According to HSE06, tetragonal ordered Mg0.2Cd0.8O(001) surface (space group I4/m) (9.2 Å film) has a calculated minimum vertical band gap of 1.898 eV.